When a free-standing 2D crystal of Ga3TeSeS (No. 8) (1 layer) is calculated with MS1 (remark: doubtful), the electron affinity is 3.54 eV.
We ran PET-OMat-S (machine-learned potential) on Tl5HgNb2S8 (No. 119) (far pair) and found that its E_int of the pair (< 0 for attraction) is 0.158 eV.
When the Al2GaP2As(010) surface (No. 44) (5.9 Å film) is calculated with rev-vdW-DF2, the electron affinity is 5.20 eV.
We ran PET-OMat-S (machine-learned potential) on the neutral Ni vacancy (site 3 of 4) in Ni9Sn2Sb (No. 139) (48-atom cell, from the pure elements) and found that its formation energy is 0.52 eV.
We ran r2SCAN meta-GGA on the (010) surface of CdPbAsP (Cc) (12.9 Å film) and found that its average nearest-neighbor distance is 2.593 angstrom, its separation of the film's two opposite outermost atomic planes is 11.49 angstrom and its minimum interatomic distance is 2.519 angstrom.
When a Zn dopant on a Mg site in MgZrPtPd (No. 216) (1 in 8) is calculated with r2SCAN meta-GGA, the cell parameter a is 6.497 angstrom, the mean dopant-site bond length (CN = 8) is 2.806 angstrom and the relative change in volume per atom is -0.642 %.
When Mn substituting for Mo in 2H-MoTe2 (P63/mmc) (1 in 8) is calculated with r2SCAN+rVV10, the total magnetic moment per cell is 1 μ_B and the max. atomic spin moment ms is 3.191 μ_B.
We ran HSE06 hybrid DFT on the neutral F vacancy (next to 1 Ag) in SrAg2BiF8 (No. 2) (36-atom cell) and found that its mean density of states in a window of roughly ±0.4 eV centred on EF is 0.359 states/eV per atom.
We ran TM on a P dopant on an O site (site 7 of 8) in Ca2Ru3O8 (No. 1) (1 in 16) (remark: doubtful: the moment doesn't fit the electron count, so bands are partly filled on this k-mesh) and found that its total magnetic moment per cell is 5.715 μ_B and its max. atomic spin moment ms is 1.364 μ_B.
We ran SevenNet-l3i5 (machine-learned potential) on YAgOSe (No. 166) and found that its GH is 29.21 GPa, its Young's modulus (Voigt–Reuss–Hill average) is 78.44 GPa, its elastic stiffness constant C11 is 119.3 GPa, its elastic stiffness constant C12 is 70.70 GPa, its elastic stiffness constant C13 is 65.22 GPa and its elastic stiffness constant C33 is 109.7 GPa.
When the ordered PbS0.2Te0.8(010) surface (No. 12) (4.5 Å film) is calculated with BEEF-vdW, the ionisation energy is 4.76 eV.
When a Sr dopant on a Ca site (site 1 of 2) in Ca4SmB3O10 (No. 8) (1 in 8) is calculated with r2SCAN meta-GGA (remark: doubtful: it includes the strain energy of another functional's geometry), the substitution energy is 0.03 eV.
When the BeZnGe2As4(100) surface (No. 82) (8.3 Å film) is calculated with HISS, the theoretical minimum direct band gap is 1.355 eV.
When HfTa2Nb3C6 (No. 156) is calculated with r2SCAN meta-GGA, the cell parameter a is 3.183 angstrom and the c lattice constant is 15.58 angstrom.
When a Cd dopant on an In site in InGa5S6 (No. 156) (1 in 4) is calculated with DD-RSH-CAM, the theoretical largest energy gap near the Fermi level is 1.744 eV, the total magnetic moment per cell is 1 μ_B and the max. atomic spin moment ms is 0.136 μ_B.
We ran optPBE-vdW on MoV3S8 (No. 1) and found that its mean density of states in a window of roughly ±0.4 eV centred on EF is 0.490 states/eV per atom, its spin polarization near EF is -17.79 % and its max. atomic spin moment ms is 0.854 μ_B.
When Ni3CuAl2 (No. 123) is calculated with PBEsol+DMFT, the highest long-lived on-site d-electron moment in the paramagnetic (PM) phase is 0.053 μ_B, the largest instantaneous d-shell moment m_inst is 0.950 μ_B and the quasiparticle mass enhancement is 1.243.
When a neutral Se vacancy (next to 4 Sc) in MgYSc4Se8 (R3m) (28-atom cell) is calculated with DFT (PBEsol), the mean density of states in a window of roughly ±0.4 eV centred on EF is 0.566 states/eV per atom.
When the Ga3Al2N2P3(010) surface (No. 8) (7.1 Å film) is calculated with r2SCAN meta-GGA, the electron affinity is 3.64 eV.
We ran DFT-LDA on the neutral Ca vacancy (next to 2 Au, 6 Ca and 6 Pt) in Ca6Pt5Au (No. 71) (24-atom cell, from the pure elements) (remark: doubtful: it includes the strain energy of another functional's geometry) and found that its formation energy is 3.30 eV.
When a neutral Br vacancy in a sheet of CdMn2Br6 (36-atom cell) is calculated with HSEsol, the theoretical largest energy gap near the Fermi level is 3.536 eV, the total magnetic moment per cell is 39 μ_B and the max. atomic spin moment ms is 4.620 μ_B.
We ran r2SCAN+SOC on Hg3Zn2Te5 (I-4m2) (remark: doubtful: it includes the strain energy of another functional's geometry) and found that its formation enthalpy is -0.35 eV per atom.
We ran r2SCAN meta-GGA on a Sr dopant on a Ba site in Ba2Pt4Ga3Sb (No. 21) (1 in 6) and found that its cell parameter a is 6.471 angstrom, its unit-cell edge length b is 6.526 angstrom, its c lattice constant is 10.21 angstrom, its mean dopant-site bond length (CN = 18) is 3.483 angstrom and its relative change in volume per atom is -0.857 %.
We ran DFT (PBEsol) on the neutral Zn vacancy in La5Ru2Zn (No. 69) (32-atom cell) (remark: doubtful: it relaxed to a cell whose proportions differ from the given one's by over 8%) and found that its mean density of states in a window of roughly ±0.4 eV centred on EF is 0.980 states/eV per atom.